First-principles data

According to r²SCAN with HSE06's shift, germanium-arsenic-tellurium-selenium glass (21 at.% Ge, 21 at.% As, 28 at.% Te and 30 at.% Se) (remark: a learned potential made the glass) has a n (λ = 1550 nm) of 3.241. At the r²SCAN level, amorphous Ta43Hf32Al25 oxide (remark: a learned potential made the glass) shows a static k value of 15.1. According to r²SCAN with HSE06's shift, indium-antimony-tellurium glass (6 at.% In, 20 at.% Sb and 74 at.% Te) (remark: a learned potential made the glass) has a n (λ = 1550 nm) of 4.922. According to r²SCAN with HSE06's shift, Ta19.5Hf10.5O69.9 glass (remark: a learned potential made the glass) has a calculated optical band gap (Tauc) of 4.77 eV and a n (λ = 633 nm) of 2.081. At the r²SCAN level, amorphous Al62Nb28Hf10 oxide (remark: a learned potential made the glass) shows a static k value of 12.9. At the r²SCAN level, Al16Ga15.2In8.8O60 glass (remark: a learned potential made the glass) shows a static k value of 11.4. At the r²SCAN level, Zn22Sn18.7O59.3 glass (remark: a learned potential made the glass) shows a static k value of 14.3. According to r²SCAN with HSE06's shift, amorphous Hf44Al28Ti28 oxide (remark: a learned potential made the glass) has a calculated optical band gap (Tauc) of 4.30 eV and a n (λ = 633 nm) of 2.100. According to r²SCAN with HSE06's shift, Ti22.3Ba6.8Si4.3Bi2.5O64 glass (remark: a learned potential made the glass) has a calculated optical band gap (Tauc) of 4.25 eV and a n (λ = 633 nm) of 2.116. At the r²SCAN with HSE06's shift level, Ga3GeSe6 glass (remark: a learned potential made the glass) shows a n (λ = 1550 nm) of 2.603. According to r²SCAN with HSE06's shift, In18.6Si9.5Sn8.4O63.6 glass (remark: a learned potential made the glass) has a calculated optical band gap (Tauc) of 2.84 eV and a n (λ = 633 nm) of 1.917. At the r²SCAN level, Si18.2Y11.6B6.5O63.6 glass (remark: a learned potential made the glass) shows a static k value of 8.09. According to r²SCAN, Zn28Hf11.1Mg5.3O55.6 glass (remark: a learned potential made the glass) has a static k value of 14.7. At the r²SCAN level, Si24.7Mg14.1Ba5.3O30.2N25.7 glass (remark: a learned potential made the glass) shows a static k value of 9.49. At the r²SCAN level, germanium-antimony-sulfur glass (32 at.% Ge, 30 at.% Sb and 38 at.% S) (remark: a learned potential made the glass) shows a static k value of 23.0. At the r²SCAN level, Hf12.3Zr11.3Si6Ba5.6O64.8 glass (remark: a learned potential made the glass) shows a static k value of 16.1. At the r²SCAN+rVV10 level, germanium-tellurium-selenium glass (21 at.% Ge, 13 at.% Te and 66 at.% Se) (remark: a learned potential made the glass) shows a density ρ of 4.336 g/cc, a Young's modulus (Y) of 13.3 GPa, an average number of nearest neighbors per atom of 2.44, a bond length averaged over all bonds of 2.422 Å and a per-atom formation energy of -0.102 eV per atom. At the HSE level, amorphous Al61Si34Ti5 oxide (remark: a learned potential made the glass) shows a calculated band gap E_g including band-tail states of 4.69 eV. According to r²SCAN, silicon-nitrogen-oxygen glass (53 at.% Si, 39 at.% N and 8 at.% O, ρ = 2.788 g/cm³) (remark: a learned potential made the glass) has a static k value of 10.3. According to r²SCAN+rVV10, Ta21.9La4.7Sc4.7O68.8 glass (remark: a learned potential made the glass) has a density ρ of 7.064 g/cc, a Young's modulus (Y) of 88.6 GPa, a mean cationic coordination number ⟨CN⟩ of 5.97, a bond length averaged over all bonds of 2.095 Å and a per-atom formation energy of -3.25 eV per atom. According to r²SCAN, Hf27.2Lu4.1Ti2.7O66 glass (remark: a learned potential made the glass) has a static k value of 19.6. According to r²SCAN, In15.8Ge8.4Sn8.1W2.8O65 glass (remark: a learned potential made the glass) has a static k value of 13.7. According to r²SCAN with HSE06's shift, Ti22Ta4.6Al3.9Nb2.3O67.2 glass (remark: a learned potential made the glass) has a calculated optical band gap (Tauc) of 4.05 eV and a n (λ = 633 nm) of 2.300. According to r²SCAN with HSE06's shift, amorphous Al44Hf31Ga25 oxide (remark: a learned potential made the glass) has a calculated optical band gap (Tauc) of 5.31 eV and a n (λ = 633 nm) of 1.852.